DFT results

near-interfacial Si-site C in the SiO2/4H-SiC(11-20) system, 2.0 Å into the amorphous SiO2 from interface 2, at a site bonded to 1 C + 3 O by TASK (remark: one site in one model; a metastable level in HSE06; includes a wider rearrangement of the stack; not converged with the cell's size; its depth differs with its charge; the same calculation in HSE06 missed its lab check) → thermodynamic transition level ε(-1/-2) relative to the 4H-SiC valence band maximum 2.16 eV